DFT results

1. a-InGaZnO4 with a surface OH coverage of 6.9 per nm², bis(ethylcyclopentadienyl)ruthenium adsorbed on a full inhibitor layer of butanethiol (bound by BuSH + OH* → C4H9S* + H2O; 5.2 per nm²), less one molecule per cell,, in-plane cell area 1.16 nm²: transition-state theory on HSE06-D3(BJ)//r²SCAN+rVV10 (remark: not checked against measurements; one patch of a glass that a learned potential made; the slab has a lower form; with estimated vibrations) Arrhenius activation energy E_a,des for desorption of the intact molecule, T = 250 °C 0.62 eV, log10 of the first-order rate constant for molecular desorption in s⁻¹ at 150 °C 10.8, log10 of the first-order rate constant for molecular desorption in s⁻¹ at 250 °C 12.2
2. cubic Co (space group Fm-3m), unsupported (110) film with a thickness of 0.49 nm, made, 4 ML thick: r²SCAN on rescaled PBEsol geometries maximum atomic magnetic moment 1.98 μ_B, minimum local magnetic moment (negative if antiparallel to the largest) 1.86 μ_B, signed sum of atomic magnetic moments in the 4-atom cell 7.68 μ_B
3. m-HfO2, O vacancy adjacent to a Si dopant on a Hf site, charge +1, spin 1/2, on the O site with 3 Hf at a mean 2.08 Å, about C1 symmetry, nucleus: O with 4 Hf at 2.11 to 2.30 Å, 2.11 Å from the atom with the most spin: PBEsol on HSE06 geometries (remark: this charge is never the stable one) isotropic part of the ¹⁷O hyperfine tensor -12.3 MHz, electron–nuclear dipolar coupling constant T for ¹⁷O (A∥ = A_iso + 2T) -1.79 MHz, eQV_zz/h at the ¹⁷O nucleus -0.67 MHz, Voronoi spin population of the atom 0.014 electrons
4. the reaction SiFN(CH3)2* → N(CH3)2* + SiF* on Si-terminated tetragonal WSi2(112): harmonic transition-state theory on optB88-vdW//rev-vdW-DF2 (remark: the same calculation in rev-vdW-DF2 missed its lab check on barriers; the surface itself rearranges) log10 of the forward rate coefficient in s⁻¹ at 200 °C 11.7, log10 of the forward rate coefficient in s⁻¹ at 300 °C 12.0, log10 of the forward rate coefficient in s⁻¹ at 400 °C 12.2, log10 of the reverse rate constant in s⁻¹ at 300 °C, per site at unit coverages 10.7
5. pristine Cu(111), HfI4 adsorbed on a full inhibitor layer of acetylacetone (enol) (bound by Hacac → C5H7O2* + ½ H2; 2.7 per nm²), in-plane cell area 1.48 nm²: rev-vdW-DF2//r²SCAN+rVV10 (remark: not checked against measurements; it binds more strongly between the inhibitors) adsorption energy for molecular (undissociated) adsorption, negative if favourable -0.43 eV
6. SiO2 (amorphous, dried, strained and exposed Si, free OH: 1.4/nm²), C atom (bonded to 3 H and S) of intact adsorbed MeSO3H, adsorbed at an areal density of 0.69/nm²: PBEsol ΔSCF on r²SCAN+rVV10 geometries (remark: not checked against measurements; one small patch, and a learned potential made the glass; the surface is metastable, as it has a lower form; at best metastable, as a reacted form is lower) C 1s core-level shift relative to C bonded to 3 H and S in gas-phase MeSO3H 0.03 eV
7. gaseous SiH2F(NsBu2), name: (di-sec-butylamino)fluorosilane: ωB97M-V without VV10//ωB97X-D3(BJ) (remark: not checked against measurements) isotropic static electronic polarizability 19.5 Å^3
8. hexagonal LaAuCd (space group P-62m), r2SCAN-relaxed structure: LAK + Boltzmann transport with a constant mean free path (remark: the same calculation in r2SCAN missed its lab check; a component's sign depends on the scattering that is assumed) ordinary low-field Hall coefficient R_H for B ∥ a at 295 K (negative for electrons) -0.215 ×10⁻¹⁰ m³/C, low-field ordinary R_H (295 K, H ∥ c) 2.61 ×10⁻¹⁰ m³/C, ordinary R_H at 295 K (low-field limit, directional average, negative if electron-like) 0.727 ×10⁻¹⁰ m³/C
9. gas-phase reaction GaMe2(NHEt) → GaMe2(NH2) + C2H4: r²SCAN-D4//PBE0-D3(BJ) (remark: not checked against measurements) enthalpy change of the reaction at 298 K 70.8 kJ/mol
10. ligand-exchange pathway from BCl3 + SiH3N(CH3)2 to BCl2N(CH3)2 + SiH3Cl in the gas phase: CCSD(T)//ωB97X-D3(BJ) (remark: not checked against measurements) singlet TS enthalpy relative to isolated reactants (T = 298 K) -26.0 kJ/mol
11. SiH3N(C(CH3)(NCH(CH3)2))(CH(CH3)2) adsorbed on the Si-terminated NiSi2(111) surface: r²SCAN+rVV10//rev-vdW-DF2 (remark: the same calculation in rev-vdW-DF2 missed its lab check) adsorption energy ΔE_ads (exothermic negative) -0.68 eV, E_form using CH4, NH3, SiH4 and H2 gases as references 6.72 eV
12. solid Zn2(C8H18NO)2(Et)2 (C8H18NO has SMILES CC(CC(C)(C)[O-])N(C)C), molecular crystal, space group P-1, Z = 1 in the primitive cell: rev-vdW-DF2 (remark: this method missed its lab check on differences between like compounds; melting and decomposition are ignored; this method overstates metal-organics' vapor pressures, on average over tenfold; this functional's sublimation energies depend on the pseudopotentials) decadic logarithm of the saturation pressure p_sat in Pa at 25 °C -6.2, decadic logarithm of the saturation pressure p_sat in Pa at 125 °C -0.1, decadic logarithm of the saturation pressure p_sat in Pa at 175 °C 1.9, decadic logarithm of the saturation pressure p_sat in Pa at 225 °C 3.5, sublimation temperature at 1 Torr vapor pressure 454 K
13. orthorhombic Ni5Al3 (space group Cmmm), substitutional O (O_Al) in the off-centre configuration, the 2b Al site, with the a axis shorter than b: LAK + defect scattering theory (remark: not checked against measurements) isotropic average of the dilute-limit defect resistivity per at.% 38.1 μΩ cm per at.%
14. the reaction CH3CH2CH2* → CH3CHCH2* + H* on Si-terminated hexagonal MoSi2(10-11): harmonic transition-state theory on optB88-vdW//rev-vdW-DF2 (remark: the same calculation in rev-vdW-DF2 missed its lab check on barriers; the surface itself rearranges; the barrier may be too low, as DFT didn't follow the whole path) log10 of the forward rate coefficient in s⁻¹ at 200 °C -0.2, log10 of the forward rate coefficient in s⁻¹ at 300 °C 1.9, log10 of the forward rate coefficient in s⁻¹ at 400 °C 3.5, log10 of the reverse rate constant in s⁻¹ at 300 °C, per site at unit coverages 0.5
15. F dopant in an interstitial position at the Σ5 [001](310) symmetric tilt grain boundary in RuAl of CsCl type, 1 solute atom per 0.84 nm²: DFT-PBEsol (remark: not checked against measurements) effect of solute on work of separation, per solute atom, Rice-Wang (positive = cohesion-enhancing, negative = embrittling), ground-state solute site on either fracture surface -2.82 eV
16. amorphous ternary oxide containing indium and zinc in a mole ratio of 1 to 3, O atom (bonded to 1 In and 3 Zn; 2.80 Å from the defect) at interstitial H (charge +1; as a hydroxyl; nearest metals Zn at 2.3 Å, Zn at 2.3 Å, Zn at 2.5 Å, Zn at 2.5 Å and In at 2.6 Å): DFT-r2SCAN (remark: not checked against measurements; a learned potential made the glass; without the cell's charged background, about 0.2 eV higher per unit of positive charge; with the core hole its sign may differ) initial-state O 1s core-level binding energy shift relative to the O average in the defect-free film 0.69 eV, initial-state O 1s core-level binding energy shift relative to the same atom in the defect-free structure 0.09 eV
17. clean TiN(100) surface, reaction [C4H12NSi]* + Zr(NMe2)4 → NMe2* + [C4H12NSi]Zr(NMe2)3* (Zr(NMe2)4 = tetrakis(dimethylamido)zirconium) at a full inhibitor layer of bis(dimethylamino)dimethylsilane (bound by SiMe2(NMe2)2 → SiC4H12N* + C2H6N*; 1.1 per nm²), in-plane cell area 1.78 nm²: optB88-vdW//r²SCAN+rVV10 (remark: not checked against measurements; other bonds change too) ΔE_rxn (separated reactants → adsorbed products) 0.58 eV
18. Li atom inserted into amorphous MgSiO3, charge state +1, averaged over the lowest-energy site in each cell: DFT-r2SCAN (remark: a learned potential made the glass) Q_B(Li) 0.92 e, total magnetic moment 0 μ_B
19. O-deficient site (V_O) with 2 H added, close to the a-HfO2/a-InGaZnO4 interface, a-HfO2 side of interface 1, d = 0.0 Å: TASK (remark: one site in one model; one charge is only metastable; the glass itself may hold the carrier; the passivant doesn't stay bonded at the defect; the defect moves or rebonds away from this site; includes a wider rearrangement of the stack; its depth differs with its charge; the same calculation in HSE06 missed its lab check) ε(+4/+3) − E_VBM, a-InGaZnO4 3.20 eV
20. monoclinic (P21/c) Hf0.5Zr0.5O2 with Ba on 3.12% of the cation sites and compensating vacancies on 1.56% of the O sites, clamped to the polar phase's (001) plane at +1% biaxial strain, in its own lowest orientation, one quasi-random Zr16Hf15BaO63 cell: DFT-PBEsol (remark: not checked against measurements) shortest edge length of the pseudo-cubic unit cell 5.088 Å, middle pseudocubic lattice parameter 5.245 Å, longest pseudocubic axis 5.315 Å
21. β-Si3N4(0001) surface with 6.0 NH2/nm² and 6.0 NH/nm², reaction N-H* + N-Hf(NH2)3* → (N)2Hf(NH2)2* + NH3 (condensation; following N-H* + HfCl4 → N-HfCl3* + HCl and then N-HfCl3* + NH3 → N-HfCl2(NH2)* + HCl and then N-HfCl2(NH2)* + NH3 → N-HfCl(NH2)2* + HCl and then N-HfCl(NH2)2* + NH3 → N-Hf(NH2)3* + HCl; the grafted Hf is bonded to one N and two NH2 of the surface), in-plane supercell area 1.50 nm²: RPBE//r²SCAN+rVV10 (remark: not checked against measurements) reaction energy with products at infinite separation -0.58 eV, best-site reaction energy, products separated -0.62 eV, pre-desorption reaction energy (to adsorbed products) -0.45 eV, product desorption energy -0.14 eV
22. monoclinic (P21/c) ZrO2 with Sm on 6.25% of the cation sites and compensating vacancies on 1.56% of the O sites, stress-free, one quasi-random Zr30Sm2O63 cell: DFT-r2SCAN (remark: not checked against measurements) ΔE vs. Pca2_1 -36.1 meV per formula unit
23. the aqueous cleavage of the Si-Ge bond of SiH(GeH3)F-GeH3 (a cluster model of SiGe) by HF2⁻, 3 further explicit waters, etchant at 1 mol/L, associative path: LC-ωPBE-D3(BJ)/SMD//B3LYP-D4 (remark: this method missed its lab check; no saddle was found, so a constrained structure stands in for it) ΔG‡(TS1) vs. separated reactants (Si–F formation, 25 °C) 35.9 kJ/mol, Gibbs energy of the Si–Ge cleavage transition state (TS2) at 25 °C measured from the reactants at infinite separation 77.2 kJ/mol
24. the reaction acac* + N2H4* → Hacac* + NH2NH* on Mo(111), Hacac: acetylacetone (enol), acac: acetylacetonate: rev-vdW-DF2 breaking N-H bond distance at the TS 1.48 Å, d(O–H) at the transition state for the incipient bond 1.11 Å, ν_imag of the transition state (magnitude, slab frozen) 354 cm⁻¹, net Bader charge on the adsorbate in the activated complex -1.73 e, ΔZPE‡ (forward) -0.13 eV